Crystal, Symmetry, Case, Theory, Net moment [μB/atom]
MoVSSe3, P3m1, +2% biaxial strain in the (0001) plane, r²SCAN+rVV10, 0.17
dimanganese arsenide, P4/nmm, +1.2% uniaxial strain along [110], LDA, 1.67